{"formula": "film of amorphous Ti0.9Dy0.1O1.95 on Ga2AsP", "xc": "dielectric-dependent PBE0", "remark": "a learned potential made the glass; this method failed its lab check; 4f levels left out", "computed insulator band gap [eV]": 4.554}
{"formula": "Ni3B–InAlAs2(001) interface", "xc": "r2SCAN", "interfacial energy σ [J m-2]": 1.26}